First-principles data

Formula  Case  Functional  Remark  a_iso(²⁷Al) [MHz]  b(²⁷Al) = (A_∥ − A_iso)/2 [MHz]
sapphire (aluminum(III) oxide)  calcium-carbon pair (Ca_Al–C_O), charge 0, spin 1/2, about C1 symmetry, nucleus: Al with 6 O at 1.84 to 2.02 Å, 2.56 Å from the atom with the most spin  r2SCAN on HSE06 geometries  this charge is never the stable one; the isotropic part lacks core polarization  18.7  1.38
2H-aluminium nitride  zirconium-zinc pair (Zr_Al–Zn_Al), charge -1, spin 1/2, about Cs symmetry, nucleus: Al with 4 N at 1.82 to 1.90 Å, 3.14 Å from the atom with the most spin, mean of 2 alike  PBEsol on HSE06 geometries  the isotropic part lacks core polarization  3.97  0.97